DFT results

formula; case; method; remark; result
amorphous InGaZnO₄ cooled from the melt at 270 K/ps; "O atom (bonded to 2 Ga and 1 Zn; 3.95 Å from the defect) at an O vacancy holding two H (charge +2; as one H on metal and a hydroxyl; the missing O was bonded to 1 In, 1 Ga and 2 Zn; nearest metals Ga at 1.8 Å, In at 2.1 Å, Zn at 2.4 Å, Zn at 2.5 Å and In at 3.5 Å)"; r2SCAN; "not checked against measurements; a learned potential made the glass; without the cell's charged background, about 0.2 eV higher per unit of positive charge; with the core hole its sign may differ"; "initial-state O 1s binding-energy shift (relative to its element's mean in the defect-free film) -0.34 eV; initial-state O 1s binding-energy shift (relative to the same atom without the defect) 0.01 eV"
amorphous SiO₂ with an OH coverage of 4.1 nm⁻²; "etch step (*O)SiF3 + HF(g) + HF(g) → *OH + HF(g) + SiF4(g) (HF breaking the last Si-O back bond, with a second HF as the proton's relay; once the site has reacted with 1 HF), initial bond lengths at one Si site: Si–F 1.56, 1.57, 1.57 Å, Si–O 1.59 Å, cell area 1.45 nm²"; r2SCAN+rVV10; "one patch of a glass that a learned potential made; one site of one small amorphous model; the surface is metastable, as it has a lower form"; "zero-point correction to the activation barrier (from the adsorbed state) -0.09 eV; zero-point correction to the transition-state energy (relative to the separated reactants) 0.06 eV; zero-point correction to the co-adsorption energy of both molecules before reaction 0.16 eV; zero-point correction to the reaction energy (from the separated reactants to the separated products) 0.07 eV"
the reaction N2H4* → NH2NH* + H* on Ru(0001) precovered with 9.8 NH per nm²; 1.02 nm² cell; optB88-vdW//rev-vdW-DF2; "the same calculation in rev-vdW-DF2 missed its lab check on clean surfaces' barriers; the layer rearranges into a higher form than its reference, and a lower one may exist"; "activation barrier from the adsorbed reactant 1.15 eV; reverse activation barrier from the separately adsorbed products 0.63 eV; energy of the transition state relative to the gas-phase reactant 0.39 eV; energy of the transition state less that on the clean surface, both relative to the gas 1.17 eV"